Calculated properties

## potassium lanthanum telluride (KLaTe2) (R-3m), neutral native K interstitial, supercell size: 28 atoms
DFT (PBE) results
maximum atomic displacement in the host lattice: 0.476 angstrom

## lead cadmium telluride (PbCdTe2) (R-3m), Sb dopant on a Pb site, 1 in every 7 substituted
SevenNet-l3i5 (machine-learned potential) results
substitution energy: 0.7 eV